Computed values

germanium, Bi-As pair (Bi_Ge–As_Ge), net spin 0 μB at charge +2 and 1 μB at charge +1 by DD-r2SCAN (remark: one charge is never the lowest (negative U); the pair isn't bound at some charges) → mass-weighted displacement ΔQ between charge states +2 and +1 2.68 amu^½ Å, max. atomic displacement, +2/+1 0.18 Å
interface-adjacent H interstitial in the Al₂O₃/Al₀.₂₅Ga₀.₇₅N(0001) heterostructure, 0.9 Å into the Al0.25Ga0.75N from interface 2, the N face, (000-1), of Al0.25Ga0.75N against Al2O3, bonded to 1 N at charge +1, bonded to 2 Al at charge -1, Fermi level at the VBM of Al0.25Ga0.75N, against H2 molecules by r²SCAN (remark: one site in one model; the H stays a proton, with its electrons on the stack's own atoms; not checked against measurements) → formation energy for a defect charge of 0 2.44 eV
t-ZrO₂ (101) slab in vacuum (P42/nmc, 6 cation layers), indexed on a 3.6 × 3.6 × 5.2 Å cell, bare, doped with 1 Mg for Zr and 1 O vacancy per 45 Å² cell, dopants in the second cation layer by r2SCAN+rVV10 (remark: this method missed its lab check; the doped film is only metastable with the dopants in the middle; includes a rearrangement of a face with the dopants in the middle) → magnesium segregation energy relative to the mid-slab position, negative values favorable -1.034 eV per Mg
HZO (No. 7), vacancy-Mg pair (V_O–Mg_Hf), polar orthorhombic phase, Hf and Zr in alternate (001) planes, charge -1, spin 1/2, on the O site with 2 Hf and 1 Zr at a mean 2.11 Å, about C1 symmetry, nucleus: Zr with 7 O at 2.04 to 2.28 Å, 3.54 Å from the atom with the most spin by PBEsol on HSE06 geometries → quadrupole interaction constant eQV_zz/h for zirconium-91 22.6 MHz, Voronoi spin population of the atom 0.011 electrons
surface reaction N₂H₄(ads) + F(ads) → NH₂NH(ads) + HF(ads) on Mo(321) bearing 10.8 preadsorbed F per nm², 1.11 nm² cell by RPBE//rev-vdW-DF2 (remark: the layer rearranges into a higher form than its reference, and a lower one may exist) → activation barrier from reactants adsorbed at infinite separation 0.98 eV
amorphous GeSe2, one He atom, at one cell's lowest site, centred 3.54 Å from the nearest atom of the undisturbed glass, closest contact He to Se 3.54 Å, at rest by r2SCAN+rVV10 (remark: a learned potential made the glass) → largest harmonic wavenumber of the guest species with the host immobilized 80 1/cm, 2nd highest harmonic normal-mode frequency of the gas species with the glass network fixed 70 1/cm, 3rd highest harmonic frequency from the guest-only partial Hessian 70 1/cm
gallium nitride, Ag atom occupying a Ga lattice site (Ag_Ga), charge +1, spin 3/2, about C3v symmetry by PBEsol on HSE06 geometries → spin population summed over all Ag atoms 0.55 electrons, spin population summed over all Ga atoms 0.06 electrons, spin population summed over all N atoms 2.39 electrons
zincblende SiGe, vanadium in an interstitial position, an ordered alloy, in the lowest form on its migration path by r²SCAN (remark: not checked against measurements) → lowest principal value of the force dipole tensor at defect charge q = 0 (positive when it dilates the crystal) 1.5 eV, intermediate eigenvalue of the elastic dipole tensor in charge state 0 (positive for lattice expansion) 1.5 eV, largest eigenvalue of the defect force-dipole tensor at charge 0 (positive when the defect expands the lattice) 3.3 eV
amorphous In-Ga-Zn oxide (In:Ga:Zn = 1:3:6), O atom (bonded to 2 Ga and 1 Zn; 2.89 Å from the defect) at an O vacancy holding two H (charge 0; as two H on metals; the missing O was bonded to 2 Ga and 1 Zn; nearest metals Ga at 1.8 Å, Ga at 1.9 Å, Zn at 2.5 Å, Ga at 2.6 Å and Zn at 3.2 Å) by r²SCAN (remark: such values missed their lab check; a learned potential made the glass) → ¹⁷O C_Q 5.13 MHz, ηQ 0.71
the reaction AlH(CH3)2* → AlH(CH3)* + CH3* on Al-terminated Al3Ta(110) precovered with 8.6 CH3 per nm², 1.4 nm² cell by optB88-vdW//rev-vdW-DF2 (remark: the same calculation in rev-vdW-DF2 missed its lab check on clean surfaces' barriers; the layer has a lower arrangement that the search missed; the surface itself rearranges; the layer rearranges into a higher form than its reference, and a lower one may exist; any barrier to entering the layer is left out; only an estimate, as no saddle converged; a reactant or product has no intact minimum) → transition-state energy relative to the gas-phase reactant 0.06 eV
tantalum disilicide (No. 180), free-standing (0001) slab, 0.22 nm thick,, 1 atomic layer, 300 K, current along [10-10] by PBEsol on rescaled r2SCAN geometries (remark: not checked against measurements; the relaxation wasn't fully converged) → ballistic Landauer conductance per unit width at μ − EF = -0.2 eV 5.54 G₀/nm, ballistic Landauer conductance per unit width at μ − EF = -0.1 eV 6.57 G₀/nm, ballistic Landauer conductance per unit width at μ − EF = +0.1 eV 5.75 G₀/nm, ballistic Landauer conductance per unit width at μ − EF = +0.2 eV 4.79 G₀/nm
gaseous InMe(OSiMe3), name: methyl(trimethylsiloxo)indium by binary-encounter-Bethe (BEB) theory on G0W0 levels//ωB97X-D3(BJ) (remark: this method missed its lab check) → peak electron-impact TICS 22.9 Å²
one B solute atom at a substitutional site 4.0 Å under the FM Ni(111) surface by rev-vdW-DF2 → B height above the topmost atoms of the clean surface -4.22 Å, Δr(B) relative to the lattice site 0.40 Å, distance between B and the closest Ni atom 2.15 Å, atoms-in-molecules (AIM) charge of boron -0.10 e, Δm of the slab -2.0 μB, maximum relaxation distance of any host atom 0.16 Å
gaseous Ca(O2CH), name: (formato)calcium by binary-encounter-Bethe (BEB) theory on G0W0 levels//ωB97X-D3(BJ) (remark: this method missed its lab check) → peak electron-impact TICS 9.06 Å²
a-InGaZnO (In:Ga:Zn = 1:1:4), In atom (bonded to 5 O; 2.90 Å from the defect) at interstitial H (charge -1; as H on metal; nearest metals Zn at 1.6 Å, Zn at 1.7 Å, In at 2.9 Å, In at 2.9 Å and Zn at 3.0 Å) by LAK on r2SCAN geometries (remark: such values missed their lab check, which had only other elements; a learned potential made the glass; usually not the lowest form at this charge) → ¹¹⁵In nuclear quadrupole coupling constant (C_Q) 198 MHz
BAs (space group F-43m) doped with 5.7×10²⁰ cm⁻³ Si occupying 1.56% of the As sublattice, periodic array of neutral dopants, at the undoped r2SCAN lattice, no spin-orbit coupling by HSE06 on r2SCAN geometries (remark: not checked against measurements) → dopant-induced VB edge shift (host-core reference) 0.095 eV, VBM spectral weight 98 %, proportion of the VBM wavefunction residing on Si 1.7 %, doping-induced conduction band edge shift (aligned at the host cores) 0.035 eV, conduction-band-edge spectral weight after doping 100 %, atom-projected weight of Si at the conduction band edge EC 0.5 %
hydroxylated monoclinic HfO2(-111), with 2.3 terminal OH and 2.3 bridging OH per nm², band of the Hf-O stretch of O bonded to Hf and Si (mixed with the antisymmetric Hf-O stretch of O bonded to three Hf and Si; one mode per cell) at the reacting site after the step O-H* + Si2Cl6 → O-Si(SiCl3)Cl2* + HCl (SiCl3 = trichlorosilyl), 1.3 nm² cell by rev-vdW-DF2 (remark: not checked against measurements; the product may have lower forms) → IR intensity per cell with the field normal to the surface 18 km/mol
zinc telluride, In atom occupying a Zn lattice site (In_Zn), charge +1, no free-carrier scattering, 1e20 defects/cm³ by HSE06 (partly with r2SCAN force constants) + T-matrix and Boltzmann transport (remark: the same calculation in r2SCAN missed its lab check on dopants that give free carriers; the defect's scattering is probably a little low; the change in the bonds probably reaches beyond the atoms calculated) → lattice thermal conductivity reduction at room temperature 11 %, thermal resistivity increment ΔW (300 K) 7.2 m K/kW
amorphous SiO₂ with a surface OH density of 4.1 nm⁻², band of the Si-O stretch of OH bonded to Si (3 modes per cell) at the reacting site before the step O-H* + Si(nPr)(OMe)3 → O-Si(nPr)(OMe)2* + MeOH, 1.5 nm² cell by r2SCAN+rVV10 (remark: such values missed their lab check in r2SCAN+rVV10; one small patch, and a learned potential made the glass; less sure, as it couples to atoms that were held) → intensity-weighted mean harmonic frequency 953 1/cm, harmonic frequency with H replaced by D 945 1/cm
gas-phase abstraction Ir(acac)(cod) + CH3 → Ir(cyclo[CH2CH2CHCHCH2CHCHCH])(acac) + CH4, acac: acetylacetonate, cod: 1,5-cyclooctadiene by r2SCAN-D4//ωB97X-D3(BJ) (remark: the same calculation in ωB97M-V missed its lab check on activation energies) → Δ‡H at 298 K (doublet PES, referenced to separated reactants) 17.4 kJ mol⁻¹
hafnium silicate (No. 141), vacancy-B pair (V_O–B_Si), charge +2, spin 1/2, about Cs symmetry, nucleus: Hf with 7 O at 2.08 to 2.25 Å, 2.25 Å from the atom with the most spin by r2SCAN on HSE06 geometries → Voronoi spin population of the atom -0.010 electrons
ceria (CeO2) (Fm-3m), vanadium (V, which isn't a vacancy) on Ce's site by r²SCAN → nearest-neighbour V–O distance, charge state +2 1.76 Å, off-centre displacement of the V atom at charge +2 0.04 Å, nearest-neighbour V–O distance, charge state +1 1.76 Å, off-centre displacement of the V atom at charge +1 0.00 Å, nearest-neighbour V–O distance, charge state -1 2.08 Å, off-centre displacement of the V atom at charge -1 0.26 Å
1T-HfS₂ monolayer, free-standing, with one top-side S point vacancy and one Nb atom by HSE06+rVV10 on r2SCAN+rVV10 geometries (remark: the same calculation in r2SCAN+rVV10 missed its lab check) → Eb at the lowest-energy site, relative to the free atom (positive = bound) 5.29 eV, relative energy of the permeation transition state (reference: isolated atom) -2.50 eV, ΔE_min (ref. adatom on pristine sheet) -0.79 eV, energy of the penetration transition state referenced to the adatom on the pristine sheet 2.01 eV
gaseous InBr3(OMe2), name: tribromo(dimethyl ether)indium by binary-encounter-Bethe (BEB) theory on G0W0 levels//ωB97X-D3(BJ) (remark: this method missed its lab check) → peak electron-impact TICS 24.2 Å²